Simulation summary

At the r2SCAN+D3(BJ) level, the (100) facet of monoclinic K₂MgGeS₄ (C2) (7.1 Å thin film) shows a surface energy of 0.3 J/m².